{"compound": "CePt2In6Pb", "space_group": "I4/mmm", "system": "(001) surface", "method": "RPBE", "surface energy [J m⁻²]": 0.60}
{"compound": "Si24Se47S", "space_group": "P1", "system": "(1-10) surface", "method": "r²SCAN+rVV10", "surface energy [J m⁻²]": 0.12}
{"compound": "Bi2MgS4", "space_group": "Fd-3m", "system": "(100) surface", "method": "r²SCAN+rVV10", "surface energy [J m⁻²]": 0.48}
{"compound": "scandium iridium gallium boride (Sc2Ir5GaB2)", "space_group": "P4/mbm, No. 127", "system": "(210)-oriented surface", "method": "r2SCAN meta-GGA", "surface energy [J m⁻²]": 2.55}
{"compound": "(130) intermetallic Ba5Pd3 surface", "space_group": "C2/m, No. 12", "method": "r2SCAN meta-GGA", "surface energy [J m⁻²]": 0.40}
{"compound": "indium telluride (In2Te3)", "space_group": "P-3m1, No. 164", "system": "(01-13)-oriented surface", "method": "r²SCAN+rVV10", "remark": "perhaps lowered by a distortion", "surface energy [J m⁻²]": 0.27}
{"compound": "BaTl8", "space_group": "I4/mmm", "system": "(001) surface", "method": "r²SCAN+rVV10", "surface energy [J m⁻²]": 0.54}
{"compound": "(11-21) intermetallic BaPt3Au2 surface", "space_group": "P6/mmm, No. 191", "method": "r2SCAN meta-GGA", "surface energy [J m⁻²]": 1.23}
{"compound": "Zr4TiN5", "space_group": "I4/m", "system": "(310) surface", "method": "r2SCAN meta-GGA", "surface energy [J m⁻²]": 1.53}
{"compound": "(10-11) intermetallic Y2Ti2Co15 surface", "space_group": "R-3m, No. 166", "method": "r2SCAN meta-GGA", "surface energy [J m⁻²]": 2.05}
{"compound": "barium oxide (Ba3O)", "space_group": "Cmme, No. 67", "system": "(011)-oriented surface", "method": "r2SCAN meta-GGA", "surface energy [J m⁻²]": 0.25}
{"compound": "titanium tantalum nitride (TiTa3N4)", "space_group": "Pm-3m, No. 221", "system": "(310)-oriented surface", "method": "r2SCAN meta-GGA", "remark": "perhaps lowered by a distortion", "surface energy [J m⁻²]": 1.63}
{"compound": "LaVO4", "space_group": "P21/c", "system": "(021) surface", "method": "r2SCAN meta-GGA", "surface energy [J m⁻²]": 0.66}
{"compound": "chromium silicide (CrSi)", "space_group": "P213, No. 198", "system": "(100)-oriented surface", "method": "r2SCAN meta-GGA", "surface energy [J m⁻²]": 1.91}
{"compound": "(111) intermetallic NbZnGa2 surface", "space_group": "P4/mmm, No. 123", "method": "r²SCAN+rVV10", "surface energy [J m⁻²]": 0.91}
{"compound": "(11-22) intermetallic CsK3 surface", "space_group": "P63/mmc, No. 194", "method": "r²SCAN+rVV10", "remark": "perhaps lowered by a distortion", "surface energy [J m⁻²]": 0.11}
{"compound": "(110) rutile-type IrO2 surface", "method": "r²SCAN+rVV10", "surface energy [J m⁻²]": 2.07}
{"compound": "Cu7S4", "space_group": "Pnma", "system": "(101) surface", "method": "r2SCAN meta-GGA", "surface energy [J m⁻²]": 0.30}
{"compound": "(100) Mg2SeS surface", "space_group": "P-4m2, No. 115", "method": "r²SCAN+rVV10", "surface energy [J m⁻²]": 0.69}
{"compound": "(120) NaAg7Cd16Ga8S32 surface", "space_group": "Cm, No. 8", "method": "r2SCAN meta-GGA", "surface energy [J m⁻²]": 0.45}
{"compound": "(321) A15 Nb3Al surface", "space_group": "Pm-3n, No. 223", "method": "r²SCAN+rVV10", "surface energy [J m⁻²]": 2.52}
{"compound": "(01-1) PtIn8(PF6)7F6 surface", "space_group": "P1, No. 1", "method": "r2SCAN meta-GGA", "remark": "perhaps lowered by a distortion", "surface energy [J m⁻²]": 0.14}
{"compound": "barium praseodymium gallium sulfide (Ba2PrGaS5)", "space_group": "Ima2, No. 46", "system": "(211)-oriented surface", "method": "r2SCAN meta-GGA", "surface energy [J m⁻²]": 0.60}
{"compound": "barium lanthanum zinc sulfide (BaLa2ZnS5)", "space_group": "I4/mcm, No. 140", "system": "(213)-oriented surface", "method": "r2SCAN meta-GGA", "surface energy [J m⁻²]": 0.68}
{"compound": "iron aluminum silicide (Fe4AlSi3)", "space_group": "P4/mmm, No. 123", "system": "(112)-oriented surface, without spin polarization", "method": "r2SCAN meta-GGA", "surface energy [J m⁻²]": 2.41}
{"compound": "(001) intermetallic Ti8FeCu3 surface", "space_group": "P4/mmm, No. 123", "system": "without spin polarization", "method": "r2SCAN meta-GGA", "surface energy [J m⁻²]": 1.91}
{"compound": "SrSc2O", "space_group": "R-3m", "system": "(11-23) surface", "method": "r2SCAN meta-GGA", "surface energy [J m⁻²]": 0.43}
{"compound": "(103) intermetallic Zr4PdCd surface", "space_group": "P4/mmm, No. 123", "method": "DFT (PBEsol)", "surface energy [J m⁻²]": 1.61}
{"compound": "(010) Ag2MgSiS4 surface", "space_group": "Pc, No. 7", "method": "r²SCAN+rVV10", "surface energy [J m⁻²]": 0.48}
{"compound": "Th2Mn12P7", "space_group": "P-6", "system": "(11-20) surface", "method": "r2SCAN meta-GGA", "surface energy [J m⁻²]": 1.55}
{"compound": "(100) LaGeSe3 surface", "space_group": "P21/c, No. 14", "method": "r²SCAN+rVV10", "surface energy [J m⁻²]": 0.51}
{"compound": "CaNiGe2O6", "space_group": "C2/c", "system": "(110) surface", "method": "r2SCAN meta-GGA", "surface energy [J m⁻²]": 0.91}